Simulation summary

According to DFT-PBE, Pb replacing Na in cubic NaLiBa2H6 (space group Fm-3m, No. 225) (1 in 4) has a substitution energy E_sub of 3.5 eV. At the vdW-DF2 level, Al replacing Si in monoclinic GeSi2O6 (space group C2, No. 5) (1 in 8) (remark: doubtful: it includes the strain energy of another functional's geometry) shows a substitution energy E_sub of 1.2 eV.